{"formula": "TiNi on N-terminated diamond(001)", "xc": "r2SCAN with HSE06 band edges", "remark": "this method failed its lab check", "electron barrier [eV]": 3.63, "hole barrier [eV]": 1.66}
{"formula": "Bi-doped Ag at 500 K", "xc": "r²SCAN", "free energy of segregation to grain boundaries [eV]": -0.372, "segregation energy at the deepest site [eV]": -0.623, "volume added per dissolved atom [Å³]": 12.778}